{"compound": "NbSSe", "system": "sheet, +4.5% uniaxial strain in its plane, at right angles to a shortest lattice vector", "method": "DFT-LDA", "remark": "doubtful", "work function [eV]": 5.92}
{"compound": "MoReSe4", "system": "2D sheet, biaxial in-plane strain ε = +2%", "method": "WC", "work function [eV]": 4.32}
{"compound": "Zr2VWSe8", "system": "2D sheet", "method": "r2SCAN meta-GGA", "remark": "not the ground state", "work function [eV]": 5.35}
{"compound": "ZnO", "system": "2D sheet, in the unit cell of NiO", "method": "DFT-LDA", "work function [eV]": 3.04}
{"compound": "NiO", "system": "sheet", "method": "DFT-LDA", "work function [eV]": 5.21}
{"compound": "ReSSe", "system": "sheet", "method": "DFT (PBE)", "remark": "doubtful", "work function [eV]": 4.33}
{"compound": "Mo3Nb2VS12", "system": "2D sheet, biaxial in-plane strain ε = +3%", "method": "DFT (PBE)", "work function [eV]": 6.10}
{"compound": "TiSTe", "system": "2D sheet", "method": "r2SCAN meta-GGA", "remark": "doubtful", "work function [eV]": 5.06}
{"compound": "AsNbSe4", "system": "sheet, on the lattice of AsNbS4", "method": "DFT (PBEsol)", "remark": "doubtful", "work function [eV]": 5.07}
{"compound": "NiSb2Te4", "system": "2D sheet, biaxial in-plane strain ε = +2%", "method": "DFT (PBEsol)", "work function [eV]": 4.40}
{"compound": "HfVTe4", "system": "2D sheet", "method": "HSE06 hybrid DFT", "remark": "doubtful: this k-mesh is coarse for a metal", "work function [eV]": 5.19}
{"compound": "NbWMo2S5Se3", "system": "2D sheet", "method": "rSCAN", "remark": "doubtful", "work function [eV]": 5.81}
{"compound": "TaMo2S5Se", "system": "2D sheet", "method": "DFT (PBE)", "remark": "doubtful", "work function [eV]": 5.82}
{"compound": "ZnIn2S4", "system": "2D sheet, uniaxial strain of +3% parallel to the shortest primitive vector", "method": "TPSS", "remark": "doubtful", "work function [eV]": 6.44}
{"compound": "Fe2STe", "system": "2D sheet", "method": "WC", "remark": "doubtful", "work function [eV]": 4.32}
{"compound": "TiSeTe", "system": "2D sheet", "method": "DFT (PBE)", "remark": "doubtful", "work function [eV]": 5.02}
{"compound": "TaSe2", "system": "2D sheet", "method": "DFT (PBE)", "work function [eV]": 4.65}
{"compound": "MoTe2", "system": "2D sheet, uniaxial ΔL/L0 = -0.75% along the in-plane direction orthogonal to a shortest lattice vector", "method": "DFT (PBEsol)", "work function [eV]": 4.56}
{"compound": "ReMoS4", "system": "2D sheet, uniaxial ΔL/L0 = +0.8% along the in-plane direction orthogonal to a shortest lattice vector", "method": "r2SCAN meta-GGA", "work function [eV]": 4.63}
{"compound": "Zr2SSe2Te", "system": "sheet, -1% biaxial strain in its plane", "method": "DFT (PBE)", "remark": "doubtful", "work function [eV]": 5.05}
{"compound": "WNI", "system": "sheet, on the lattice of WNBr", "method": "MS2", "remark": "doubtful", "work function [eV]": 5.00}
{"compound": "CuZnAsBr", "system": "sheet", "method": "DFT (PBEsol)", "remark": "doubtful", "work function [eV]": 5.07}
{"compound": "WReO6", "system": "2D sheet", "method": "r2SCAN meta-GGA", "remark": "doubtful", "work function [eV]": 6.95}
{"compound": "GeTe", "system": "2D sheet", "method": "LAK", "work function [eV]": 4.40}